{"compound": "CaRhBi2", "space_group": "P4/nmm", "method": "r2SCAN+rVV10", "number of 4d electrons per rhodium atom in filled states": 8.5, "rhodium 4d band centre (filled states only, Fermi level at zero) [eV]": -2.50, "number of 6s electrons per bismuth atom in filled states": 1.8, "bismuth 6s band centre (filled states only, Fermi level at zero) [eV]": -11.15, "number of 6p electrons per bismuth atom in filled states": 3.6, "bismuth 6p band centre (filled states only, Fermi level at zero) [eV]": -2.90}
{"compound": "Ba2PbZrO6", "space_group": "Fm-3m", "method": "r2SCAN", "number of 5p electrons per barium atom in filled states": 5.9, "occupied Ba 5p band center relative to the valence band maximum [eV]": -10.62, "number of 6s electrons per lead atom in filled states": 0.9, "occupied Pb 6s band center relative to the valence band maximum [eV]": -6.81, "number of 6p electrons per lead atom in filled states": 0.9, "occupied Pb 6p band center relative to the valence band maximum [eV]": -3.34}
{"compound": "C₂₆H₃₆N₂O₁₂Zn₃", "space_group": "#2", "method": "r2SCAN+rVV10", "nitrogen electric field gradient (Vzz) [×10²¹ V/m²]": -5.21, "asymmetry parameter of the electric field gradient at N": 0.08, "magnitude of CQ(N) [MHz]": 2.57, "highest ν_NQR(N) [MHz]": 1.98}
{"compound": "calcium chromium fluoride CaCr₂F₁₀", "space_group": "#5", "method": "r2SCAN+U", "electron DOS effective mass [m_0]": 24, "effective conduction band density of states (300 K) [per cm³]": 2.9e+21, "ΔE to next CB (same spin) [eV]": 1.38, "mh* (DOS) [m_0]": 30, "Nv at room temperature [per cm³]": 4e+21, "energy separation to the next valence band of the same spin [eV]": 0.20}
{"compound": "platinum chromium oxide PtCrO₂", "space_group": "#166", "method": "r2SCAN+U", "unsigned on-site spin magnetic moment (Cr, w/ SOC) [Bohr magnetons]": 2.40}
{"compound": "C₁₂H₁₂N₂S₂", "space_group": "#4", "method": "r2SCAN+rVV10", "electron effective mass [m_0]": 8.10}
{"compound": "V₃Ru intermetallic", "space_group": "#71", "method": "r2SCAN", "bulk modulus [GPa]": 239}
{"compound": "Sc₂SiC", "space_group": "#15", "method": "r2SCAN", "number of 3d electrons per scandium atom in filled states": 1.7, "number of 3p electrons per silicon atom in filled states": 3.1, "number of 2p electrons per carbon atom in filled states": 3.5, "carbon 2p band centre (filled states only, Fermi level at zero) [eV]": -2.02}
{"compound": "Na2CuFeF7", "space_group": "Cc", "method": "HSE06", "computed Eg^dir [eV]": 4.04}
{"compound": "gallium aluminum chromium sulfide Ga₂AlCrS₆", "space_group": "#15", "method": "r2SCAN", "number of 4s electrons per gallium atom in filled states": 0.9, "occupied Ga 4s band center relative to the valence band maximum [eV]": -8.09, "number of 4p electrons per gallium atom in filled states": 1.7, "number of 3p electrons per aluminum atom in filled states": 1.7, "number of 3d electrons per chromium atom in filled states": 4.7, "occupied Cr 3d band center relative to the valence band maximum [eV]": -2.30}
{"compound": "V₁₂CuGa₃ intermetallic", "space_group": "#47", "method": "r2SCAN", "largest on-site spin moment (sphere-integrated) [Bohr magnetons]": 1.05, "mean spin-splitting energy over the uppermost 1 eV of the occupied bands [eV]": 0.028, "mean spin splitting ⟨ΔEs⟩ of the empty bands (lowest 1 eV) [eV]": 0.033, "maximum spin polarisation of the current [%]": 10}
{"compound": "La₅P₄Te", "space_group": "#71", "method": "r2SCAN+rVV10", "tellurium electric field gradient (Vzz) [×10²¹ V/m²]": -6.57, "asymmetry parameter of the electric field gradient at Te": 0.03}
{"compound": "Ca₈PdAu₂ intermetallic", "space_group": "#8", "method": "r2SCAN", "palladium electric field gradient (Vzz) [×10²¹ V/m²]": 2.32, "asymmetry parameter of the electric field gradient at Pd": 0.40, "magnitude of CQ(Pd) [MHz]": 37.0, "highest ν_NQR(Pd) [MHz]": 10.8}
{"compound": "C₁₆H₁₆N₆", "space_group": "#14", "method": "r2SCAN+rVV10", "electron effective mass [m_0]": 2.80}
{"compound": "Ni2InS3", "space_group": "Pc", "method": "r2SCAN", "average QTAIM charge of Ni [e]": 0.65, "average QTAIM charge of In [e]": 1.28, "average QTAIM charge of S [e]": -0.86}
{"compound": "Tl2PbCu(NO2)6", "space_group": "Fmmm", "method": "r2SCAN+U", "total magnetic moment per atom [μB/atom]": 0.0}
{"compound": "silver protactinium sulfide Ag₅PaS₅", "space_group": "#12", "method": "r2SCAN", "mean Bader basin volume V_Bader of Ag [Å3]": 18.6, "mean Bader basin volume V_Bader of Pa [Å3]": 18.5, "mean Bader basin volume V_Bader of S [Å3]": 22.7}
{"compound": "PtAg₈Au₂ intermetallic", "space_group": "#71", "method": "r2SCAN", "Fermi-level density of states g(EF) in the presence of SOC [per eV per atom]": 0.28}
{"compound": "C₉H₈OS", "space_group": "#19", "method": "r2SCAN+rVV10", "atomic volume [Å³ per atom]": 10}
{"compound": "Na₂H₂P₂O₆·6H₂O", "space_group": "#15", "method": "r2SCAN+rVV10", "G-modulus [GPa]": 16.3, "Young modulus [GPa]": 42.0, "Poisson ratio (ν)": 0.29, "ρ_calc [g/cm3]": 1.95, "bulk modulus B [GPa]": 33.4, "AU": 0.23, "experimental value": "Na2H2P2O6(H2O)6 (phase not stated): density 1.849 g/cm³ (monoclinic)"}
{"compound": "Mg2Co", "space_group": "Fddd", "method": "r2SCAN", "number of 3d electrons per cobalt atom in filled states": 8.1, "cobalt 3d band centre (filled states only, Fermi level at zero) [eV]": -1.68}
{"compound": "Pd₂Au₃Ga₂ intermetallic", "space_group": "#12", "method": "r2SCAN", "average interband dielectric loss factor ε″ over the 800–2500 nm band": 30}
{"compound": "gallium aluminum germanide GaAl₂Ge", "space_group": "#160", "method": "r2SCAN", "average QTAIM charge of Ga [e]": -1.05, "average QTAIM charge of Al [e]": 1.31, "average QTAIM charge of Ge [e]": -1.57}
{"compound": "Ba₂Au intermetallic", "space_group": "#164", "method": "r2SCAN+rVV10", "DOS at EF [per eV per atom]": 0.83}
{"compound": "CaZr4Ru5", "space_group": "P4/mmm", "method": "r2SCAN", "remark": "metallic, and in good metals electrons carry most of the heat", "B/G": 2.01, "speed of sound (longitudinal) [km/s]": 5.43, "vt [km/s]": 2.97, "average sound velocity [km/s]": 3.31, "characteristic Debye temperature Θ [K]": 377, "glass limit of κ_lat [W/m·K]": 0.93}
{"compound": "sodium rhodium hydride Na₃RhH₄", "space_group": "#63", "method": "r2SCAN", "atomic volume [Å³ per atom]": 13}
{"compound": "lead lanthanum iron oxide PbLaFe₂O₆", "space_group": "#44", "method": "HSE06", "computed Eg [eV]": 0.0}
{"compound": "Y₂Ti₂Co₁₅ intermetallic", "space_group": "#166", "method": "r2SCAN", "formation energy from the elements [eV per atom]": -0.1}
{"compound": "sodium barium mercury arsenide NaBaHgAs", "space_group": "#216", "method": "r2SCAN+rVV10", "electron DOS effective mass [m_0]": 1.3, "effective conduction band density of states (300 K) [per cm³]": 3.5e+19, "E_CB2 − E_CB1 [eV]": 1.59, "mh* [m_0]": 0.66, "mh* (DOS) [m_0]": 3.6, "Nv at room temperature [per cm³]": 1.7e+20}
{"compound": "sodium nickel scandium oxide Na₃Ni₂ScO₆", "space_group": "#12", "method": "r2SCAN+U shifted to the HSE06 gap", "computed absorption threshold measured from the band-gap energy [eV]": 0.11, "lowest photon energy with direct absorption coefficient α_dir ≥ 10 μm⁻¹ [eV]": 2.97, "direct contribution to the absorption coefficient at 589 nm [per μm]": 0.00, "maximum theoretical PV efficiency for a 0.5-micrometer-thick absorber (direct absorption only) [%]": 13.6}
{"compound": "potassium lithium bismuth chloride KLi₂BiCl₆", "space_group": "#148", "method": "r2SCAN + SOC", "VB spin splitting [meV]": 0.00, "valence-band spin-splitting coefficient α [eV Å]": 0.00, "spin-orbit-induced spin splitting in the conduction band [meV]": 0.00, "k-linear conduction-band spin-splitting coefficient [eV Å]": 0.00}
{"compound": "SrMg₅Au₂ intermetallic", "space_group": "#71", "method": "r2SCAN", "maximum ρλ over the transport axes [×10⁻¹⁶ Ω m²]": 15.7}